First-principles data

* ordered Sc$_{0.6}$Al$_{0.4}$N in R-3m, no. 166, -4.5% isotropic strain within the (0001) plane: PET-OMat-S (machine-learned potential) average volume per atom 9.5 Å^3/atom
* CsLiSO in P3m1, no. 156: r2SCAN0 calculated E$_{g}$^dir 2.925 eV
* ordered MoS$_{1.75}$Se$_{0.25}$ in P3m1, no. 156: optB88-vdW harmonic average of the effective mass of holes over crystal directions 0.944 m_e
* KAuCl2 in Amm2: SevenNet-l3i5 (machine-learned potential) average volume per atom 26.9 Å^3/atom